Computed values

Calculations on iron disilicide (P4_2/mnm, #136) (on the lattice of FeGe2) with DFT-PBEsol yield a lowest zone-center optical phonon frequency (negative if imaginary) of 149.6 cm^-1.
With SOGGA, we obtain for gamma′-gallium monoselenide (-4.5% biaxial strain in the (0001) plane, other dimensions held) a calculated smallest valence-to-conduction band gap at the same k-point of 1.791 eV. In the lab, unstrained GaSe (phase not stated) shows a smallest direct gap of 2.13 eV (single crystal, 10 K, direct, at zone centre, n=1 exciton energy plus binding energy, excitonic reflection spectrum).
With DFT-PBEsol, we obtain for SnCaAg2Se4 (I-42m, #121) an enthalpy of formation of -0.59 eV/atom.
Calculations on SnAlMo10 (C2/m, #12) with r2SCAN+D3(BJ)-ATM yield an atomic volume of 15.8 Å³/atom.